HfTiZr2Se8 (C2, No. 5) (fixed HfTiZr2S8 cell) was studied in r2SCAN+D3(BJ), where its N(E) within ~0.4 eV of E_F equals 0.164 states/eV per atom.

Nd2MnO4 (I4/mmm) was studied in DFT (PBEsol) (remark: doubtful), where its highest spin magnetic moment among all atomic sites equals 2.807 μ_B.